Simulation summary

compound	symmetry	case	theory	remark	result
tetragonal ordered Cd₀.₈Zn₀.₂Te	I4̄	-	DFT-HSE06	-	a 10.24 Å; c 6.482 Å; density 5.638 g cm⁻³; average nearest-neighbor distance ⟨dNN⟩ 2.754 Å; separation of the closest pair of atoms 2.675 Å
tetragonal Pt₆RhRu	P4/mmm	neutral ruthenium vacancy, 32-atom cell	r2SCAN+SOC	-	density of states within about 0.4 eV of the Fermi energy 1.375 states/eV per atom
orthorhombic Zn₂MgS₂Se(100) surface	Imm2	11.7 Å film	DFT (LDA)	-	ionization energy 6.14 eV
Na4InBr5	-	(100) film, about 14 Å thick ({310} on the underlying cubic axes), with Li for the outermost Na	DFT-PBEsol	-	ionization energy 4.50 eV
La2Au3Zn6	P31m	neutral Au-on-Zn antisite (8-fold site), 33-atom cell, from the pure elements	DFT-PBEsol	-	E_form -0.46 eV
monoclinic Zn₂Zr₄S(100) surface	C2/m	13.3 Å film	vdW-DF3-opt2	doubtful: it includes the strain energy of another functional's geometry	surface formation energy 2.00 J/m2
trigonal Pt₂Sn₂HfS₁₀	P3m1	aluminum substitutional on tin (site 1 of 2), 1 in 6	DFT-HSE06	-	calculated maximum gap around the Fermi energy 0.802 eV; calculated occupied-unoccupied gap 0.000 eV
tetragonal AlNaI₄(100) surface	I4̄	17.8 Å film	r2SCAN+rVV10	-	EA 2.44 eV